Calculated properties

rev-vdW-DF2 gives neutral antisite C on the S sublattice in trigonal Hf₈C₃N₃S₂ in P3̄m1 (48-atom cell) a density of states within about 0.4 eV of the Fermi level of 0.260 states/eV per atom. HSEsol gives the hexagonal Zr₃Mn₃Ge₂Si(101̄0) surface in P6̄2m (11.3 Å film) (remark: doubtful) a work function of 3.55 eV.